Simulation summary

V_O with added S near the a-HfO2/a-In2O3 interface, d_int = 1.0 Å (in a-HfO2, from interface #1) / HISS (remark: one site in one model; a metastable level in HSE06; includes a wider rearrangement of the stack; its depth differs with its charge; the same calculation in HSE06 missed its lab check) / thermodynamic transition level ε(+6/+4) relative to the valence band maximum of amorphous In2O3 1.98 eV